Task: estimate the DFT-PBEsol result for the band of the bend of SiH bonded to three Si (2 modes per cell) at the reacting site after the step SnH4(g) → SnH3* + H* (at the two atoms of one dimer (bare Si and bare Si)) on clean Si(001)-(2×1) surface (2.4 nm² cell) (remark: the product may have lower forms).
Answer: harmonic vibrational frequency (intensity-weighted average) 581 cm⁻¹